First-principles data

crystal; symmetry; case; theory; remark; result
Al5O8; P63mc, #186; -; r²SCAN; -; bulk modulus 200 GPa
Ga3Mo6N4; P-6m2; (0001) surface; the study of adsorption in HSE06+D4 (starting from r²SCAN's structures); -; adsorption energy of CO by HSE06+D4 -0.78 eV
SrTaN2; P21/m, #11; -; r²SCAN+rVV10; -; "density 8.08 g/cm³; energy above competing phases 116 meV/atom; cohesive energy 6.26 eV/atom; states at Fermi level 0.29 per eV per atom"
V5W15Mo2SnBi; I4mm, #107; -; r²SCAN; -; volume 16.3 Å³ per atom
CoInGaO4; P2/m; (001) surface; r²SCAN; -; ionization energy 5.26 eV
ordered In0.5Ga0.5P; P-42c, #112; -; DD-RSH-CAM with spin-orbit coupling; -; calculated excess of the least direct gap over the band gap by DD-RSH-CAM 0.00 eV
Pm30SnN30S; R-3; -; HSEsol; -; formation energy -1.55 eV per atom
Y10HfN12; I4mm, #107; -; r²SCAN; -; "density 6.10 g/cm³; energy above competing phases 47 meV/atom; cohesive energy 6.42 eV/atom; states at Fermi level 0.13 per eV per atom"
NiPt2P6; P-3, #147; -; r²SCAN; -; formation energy -0.65 eV per atom
K2LaTh5O11N; P21/m, #11; -; HSE06; -; formation energy -3.32 eV per atom
Ba4Sr4Y4Al3SiO17N2F; Pm, #6; -; r²SCAN; -; calculated least direct gap 2.93 eV
Ba2Sc5In3O2; I4/mmm; -; r²SCAN; -; "surface energy of the lowest termination of the easiest face 0.23 J/m²; work function of the lowest termination of the easiest face 1.76 eV"
TaO(PO4); Pnma, #62; -; r²SCAN; -; bulk modulus 73 GPa
K2SnO2; P-1; -; r²SCAN; -; magnetic moment 0.00 μB per atom
SrMo2O4(AsO4)2; P21/c, #14; (010) slab; r²SCAN; -; ionization energy 7.97 eV
alpha-SrSiO3; -; (110) slab; r²SCAN; -; surface energy 0.86 J/m²
Cu2CdGeO4; P2/c; -; HSE06; -; "calculated least direct gap 1.80 eV; calculated band gap with spin-orbit coupling 1.59 eV"
hexagonal GaP; -; (10-10) slab; r²SCAN; on (10−10), nearest to Ga and P; "barrier to splitting gaseous H2 in r2SCAN 0.79 eV; energy of H2's fragments side by side in r2SCAN -0.21 eV; transition-state energy for splitting H2 in r2SCAN 0.79 eV"
Cs2PbSnBr2Cl4; P21/m; -; r²SCAN+rVV10; -; calculated band gap 2.93 eV
Ir4SnSb3; Pmmn, #59; (102) slab; r²SCAN; -; surface energy 1.07 J/m²
Ti3O3N; Pm-3m, #221; -; r²SCAN+rVV10; -; magnetic moment 0.00 μB per atom
MgSiN2; Pmc21, #26; -; HSE06; -; "complexity factor of the electrons in HSE06 1; electron mass in HSE06, in the lightest direction 0.30 mₑ; electron mass in HSE06, in the heaviest direction 0.51 mₑ; least vertical distance from the electrons' band to the next, near its edge, in HSE06 1.79 eV; assured complexity factor of the electrons in HSE06 1; assured density-of-states mass of the electrons in HSE06 0.39 mₑ"
Hf23TiO24N16; Pmm2; (100) surface; r²SCAN; -; surface energy 1.66 J/m²
LiMg2Al2PTe4; P21/c, #14; -; r²SCAN; -; volume 29.5 Å³ per atom